DFT results

Sr$_{3}$AsN in Imma, orthorhombic by r²SCAN+rVV10 -> effective electron mass in the a direction 0.37 m_e, electron mass parallel to the c-axis 0.38 m_e, electron effective mass along b 0.55 m_e